DFT-HSE06 gives ordered Zn$_{0.75}$Hg$_{0.25}$Se (space group #8) a formation energy of -0.71 eV/atom. DFT (LDA) predicts that RuCoPbO$_6$ (ruthenium cobalt lead oxide) (space group #149) (remark: doubtful: it includes the strain energy of another functional's geometry) has a formation energy of -1.42 eV/atom. DFT (LDA) predicts that GeBi$_2$Sb$_2$S$_7$ (space group #164) has a formation energy of -0.34 eV/atom. DFT-PBEsol predicts that intermetallic Ti$_3$Ru$_4$Ni$_2$Al$_3$ (space group #164) (P$\bar{3}$m1 configuration, 33% heteroatomic pairs) has a formation energy of -0.73 eV/atom.